First-principles data

Crystal & Symmetry & System & Theory & Result \\
\hline
Ge$_9$Si & I-4m2 & sheared by +2.25% between the [100] and [001] axes & PET-OMAD-S (machine-learned potential) & E$_{strain}$ 1.892 meV/atom; shear stress τ 1.176 GPa \\
Pb3Ti2S7 & I4/mmm & - & PET-OMat-S (machine-learned potential) & formation energy -0.74 eV/atom \\
AlB$_2$N$_3$ & Cm & pressurized to 2 GPa & rev-vdW-DF2 & conduction-band effective mass 0.89 m_0 \\
zinc-blende SeZn & - & +3% biaxial strain parallel to (111) & PET-OMat-S (machine-learned potential) & E$_{strain}$ 14.99 meV/atom; average in-plane normal stress (+ tensile, − compressive) 3.205 GPa \\